DFT-LDA predicts that a freestanding sheet of NbHfS₄ (+2% equibiaxial in-plane strain) has a work function of 5.66 eV.

DFT (PBEsol) predicts that a freestanding sheet of VSSe (remark: doubtful) has a work function of 5.47 eV.

vdW-DF-cx predicts that a freestanding sheet of ReWS₄ has a work function of 4.42 eV.

DFT-LDA predicts that a freestanding sheet of GeSSe (remark: doubtful) has a work function of 6.02 eV.

DFT (PBEsol) gives a sheet of TaWSe4 (+1.5% biaxial strain in its plane) a work function of 5.40 eV.

DFT (PBEsol) predicts that a freestanding sheet of WTe₂ (tungsten ditelluride) has a work function of 4.43 eV.

HSE06 hybrid DFT gives a freestanding sheet of MoSeTe (fixed HfSeTe cell) (remark: doubtful) a work function of 5.25 eV.

DFT-LDA predicts that a freestanding sheet of ReMoSe₄ (fixed MoReS₄ cell) has a work function of 4.38 eV.